We ran PET-OMat-S (machine-learned potential) on rhombohedral VTaLi2O6 [R-3] and found that its cell volume per atom is 10.2 Å³ per atom.

We ran GGA-PBEsol on cubic TaScC2 [Fd-3m] and found that its electronic density of states near the Fermi level (within about 0.4 eV) is 0.159 states/eV per atom, its isotropic shear modulus μ (Hill approximation) is 184.8 GPa, its Hill-averaged Young's modulus is 444.2 GPa and its total-energy difference E − E(ordered R-3m) is 0.111 meV per atom.

We ran SevenNet-0+D3(BJ) (machine-learned potential) on monoclinic GeSi2N4 [Pm] (+1.6% uniaxial strain parallel to [001]) and found that its strain energy per atom is 2.193 meV per atom and its uniaxial stress σ (positive in tension) is 4.007 GPa.

We ran PET-OMat-S (machine-learned potential) on orthorhombic Pd3VZr2Si3 [Amm2] and found that its cell volume per atom is 15.8 Å³ per atom.

When a freestanding sheet of Mo3WSSe7 (strained +2% along both in-plane axes) is calculated with WC, the electron effective mass is 0.40 m0.

We ran PBE+D3(BJ) on orthorhombic Ga2CdAs2 [Cmmm] (external pressure of 6 GPa) (remark: doubtful) and found that its electronic density of states near the Fermi level (within about 0.2 eV) is 0.380 states/eV per atom.

When MgZnAsI [P3m1] is calculated with LDA, the heat of formation is -0.48 eV per atom.

When trigonal TiZrHfO6 [P3m1] is calculated with GGA-PBEsol, the heat of formation is -3.34 eV per atom.

When tetragonal tungstic oxide [P4/ncc] is calculated with GGA-PBEsol (remark: doubtful: it includes the strain energy of another functional's geometry), the heat of formation is -2.19 eV per atom. As measured, WO3 (P21/c) has a formation enthalpy of -2.168 eV/atom (298 K, summed from stepwise oxidation enthalpies).

We ran GGA-PBEsol on Au3Cu [Pm-3m] (+1% biaxial strain in the (001) plane) and found that its Fermi velocity averaged over the Fermi surface is 8.900 10⁵ m/s.

We ran GGA-PBEsol on PbSbO3 [Pm-3m] and found that its electronic density of states near the Fermi level (within about 0.2 eV) is 0.155 states/eV per atom.

When orthorhombic GaB2P3 [Cmc2_1] is calculated with GLLB-SC, the calculated energy gap is 0.57 eV.

We ran GGA-PBE on rhombohedral Al3Ga2P3As2 [R3m] ((0001) in-plane biaxial strain of -1.5%) and found that its cell volume per atom is 21.4 Å³ per atom.

We ran PW91 on ScZrTaV [Pmm2] (+2.25% biaxial strain in the (001) plane) and found that its calculated energy gap is 0.00 eV.

When CoAuSn8 [C222] is calculated with GGA-PBEsol, the cell volume per atom is 24.6 Å³ per atom.

When tetragonal ZnSnO2 [P4mm] is calculated with r²SCAN+D3(BJ), the electronic density of states near the Fermi level (within about 0.4 eV) is 0.126 states/eV per atom.

We ran LDA on rhombohedral HgCsAs3O6 [R3] and found that its orientationally averaged effective hole mass (harmonic average) is 0.938 m0.

We ran GFN1-xTB (tight binding) on cubic Ag3LiCl4 [P-43m] (remark: without LO-TO splitting) and found that its highest-frequency Γ mode without LO–TO splitting is 345 cm-1.

When monoclinic aluminium tantalate [C2/m] is calculated with GGA-PBEsol, the shortest Ta nearest-neighbour distance is 1.814 angstrom and the distance from Ta to its farthest first-shell neighbor is 2.257 angstrom.

We ran PET-OMat-S (machine-learned potential) on alpha-lanthanum(III) sulfide ((001) in-plane biaxial strain of +1.5%) and found that its strain energy per atom is 3.987 meV per atom and its ⟨σ_∥⟩ (tension positive) is 1.660 GPa.

We ran PBE+D3(BJ) on trigonal Mg2Cl3Br [P3m1] and found that its heat of formation is -1.94 eV per atom.

When CoIr2 [P-3m1] (+2% biaxial strain in the (0001) plane) is calculated with GGA-PBE, the electronic density of states near the Fermi level (within about 0.2 eV) is 1.183 states/eV per atom, the Fermi velocity averaged over the Fermi surface is 4.228 10⁵ m/s, the spin polarization ratio near the Fermi energy is -19.68 %, the largest single-site spin moment (m_max) is 1.556 μB, the strain energy per atom is 21.30 meV per atom and the ⟨σ_∥⟩ (tension positive) is 12.21 GPa.

We ran rev-vdW-DF2 on trigonal Re3WSe2Te6 [P3m1] and found that its heat of formation is 0.09 eV per atom.

We ran GGA-PBE on Al3As2Sb [I-4m2] (on the lattice of Ga3As2Sb) and found that its calculated energy gap is 1.05 eV.